{"compound": "RbIrS₂", "space_group": "R3m", "method": "GGA-PBEsol", "volume [Å³ per atom]": 20.7}
{"compound": "Sn2PbTe3", "space_group": "P6322", "method": "HSE03", "volume [Å³ per atom]": 33.7}
{"compound": "Hf4RhIn", "space_group": "P4/mmm", "system": "-1.2% biaxial strain in the (001) plane", "method": "r²SCAN", "volume [Å³ per atom]": 20.3}
{"compound": "MgTiGa₂", "space_group": "P4/mmm", "system": "-0.8% uniaxial strain along [001]", "method": "PET-OMAD-S (machine-learned potential)", "volume [Å³ per atom]": 15.9}